Calculated properties

compound & case & theory & remark & result \\
\hline
clean W(110) & reaction Hf(NMe2)4 → Hf(NMe2)3* + NMe2* (Hf(NMe2)4 = tetrakis(dimethylamido)hafnium) at a full inhibitor layer of benzenethiol (bound by PhSH → C6H5* + S* + ½ H2; 2.0 per nm²), 10 Pa gas pressure, 1.48 nm² cell & transition-state theory on r²SCAN+rVV10 & not checked against measurements; the inhibitors move aside, over an unknown barrier; the product can fall back, so it assumes a further step that takes 1 s; with estimated vibrations & common logarithm of the net per-site reaction rate in s⁻¹ at 150 °C, competition from other reactions ignored -10.3; common logarithm of the net per-site reaction rate in s⁻¹ at 250 °C, competition from other reactions ignored -10.3; common logarithm of the net per-site reaction rate in s⁻¹ at 350 °C, competition from other reactions ignored -11.7 \\
OH- and NH-terminated β-Si$_{3}$N$_{4}$(0001) (6.0 OH/nm², 6.0 NH/nm²) & reaction O-[C4H12NSi]* + Hf(NMe2)4 → O-Hf(NMe2)3* + [C4H12NSi]NMe2 (Hf(NMe2)4 = tetrakis(dimethylamido)hafnium) at a full inhibitor layer of bis(dimethylamino)dimethylsilane (bound by SiMe2(NMe2)2 + H* → SiC4H12N* + C2H7N; 2.0 per nm²), 10 Pa gas pressure, 1.50 nm² cell & transition-state theory on r²SCAN+rVV10 & not checked against measurements; from a constrained structure, not a true saddle; the final products' energy is unknown; the slab has a lower form; with estimated vibrations & common logarithm of the net per-site reaction rate in s⁻¹ at 150 °C, competition from other reactions ignored -37.6; common logarithm of the net per-site reaction rate in s⁻¹ at 250 °C, competition from other reactions ignored -31.0; common logarithm of the net per-site reaction rate in s⁻¹ at 350 °C, competition from other reactions ignored -26.5 \\
amorphous SiO$_{2}$ with 4.1 OH/nm² & reaction O-H* + Ru(EtCp)(NC4H4) → O-Ru(NC4H4)* + EtCpH (Ru(EtCp)(NC4H4) = (ethylcyclopentadienyl)(pyrrolyl)ruthenium), 10 Pa gas pressure, 1.45 nm² cell & transition-state theory on HSE06-D3(BJ)//r²SCAN+rVV10 & r2SCAN+rVV10 missed its lab check on sticking probabilities; a lower path may exist; an upper limit; one patch of a glass that a learned potential made; the adsorbed and transition states count from slightly different forms of the surface; the product can fall back, so it assumes a further step that takes 1 s; the reference surface relaxed to a lower form; the slab has a lower form; with estimated vibrations & common logarithm of the net per-site reaction rate in s⁻¹ at 150 °C, competition from other reactions ignored -21.9; common logarithm of the net per-site reaction rate in s⁻¹ at 250 °C, competition from other reactions ignored -14.7; common logarithm of the net per-site reaction rate in s⁻¹ at 350 °C, competition from other reactions ignored -11.6; common logarithm of the net per-site reaction rate in s⁻¹ at 450 °C, competition from other reactions ignored -9.7 \\
bare Ru(0001) & reaction HfCp(NMe2)3 → C11H22HfN3* + H* (by C-H scission; HfCp(NMe2)3 = (cyclopentadienyl)tris(dimethylamido)hafnium) at a full inhibitor layer of pivalic acid (bound by tBuCOOH → C5H9O2* + ½ H2; 3.8 per nm²), 1.57 nm² cell, gas at 10 Pa & transition-state theory on r²SCAN+rVV10 & not checked against measurements; a product has no bond to the surface, and might desorb; assumes that the H is carried off; with estimated vibrations & common logarithm of the net per-site reaction rate in s⁻¹ at 150 °C, competition from other reactions ignored -22.2; common logarithm of the net per-site reaction rate in s⁻¹ at 250 °C, competition from other reactions ignored -19.3; common logarithm of the net per-site reaction rate in s⁻¹ at 350 °C, competition from other reactions ignored -17.3 \\
amorphous HfO2 with 6.7 OH per nm² & reaction O-H* + WCl5 → O-WCl4* + HCl, 1.19 nm² cell, gas at 10 Pa & transition-state theory on rev-vdW-DF2//r²SCAN+rVV10 & this method missed its lab check on sticking probabilities; a higher saddle may lie on the way; includes a rearrangement of the surface; one patch of a glass that a learned potential made; other bonds change too; the saddle may be that of another motion; with estimated vibrations & common logarithm of the net per-site reaction rate in s⁻¹ at 150 °C, competition from other reactions ignored 2.8; common logarithm of the net per-site reaction rate in s⁻¹ at 250 °C, competition from other reactions ignored 4.0; common logarithm of the net per-site reaction rate in s⁻¹ at 350 °C, competition from other reactions ignored 4.0; common logarithm of the net per-site reaction rate in s⁻¹ at 450 °C, competition from other reactions ignored 4.0 \\
amorphous Al$_{2}$O$_{3}$ with 7.2 OH/nm² & reaction W(CO)6 → W(CO)5* + CO at a full inhibitor layer of (dimethylamino)trimethylsilane (bound by SiMe3(NMe2) + H* → SiC3H9* + C2H7N; 2.7 per nm²), less one molecule per cell,, 10 Pa gas pressure, 1.11 nm² cell & transition-state theory on ωB97M-V//r²SCAN+rVV10 & not checked against measurements; one patch of a glass that a learned potential made; the slab has a lower form; with estimated vibrations & common logarithm of the net per-site reaction rate in s⁻¹ at 150 °C, competition from other reactions ignored -10.9; common logarithm of the net per-site reaction rate in s⁻¹ at 250 °C, competition from other reactions ignored -9.1; common logarithm of the net per-site reaction rate in s⁻¹ at 350 °C, competition from other reactions ignored -7.9 \\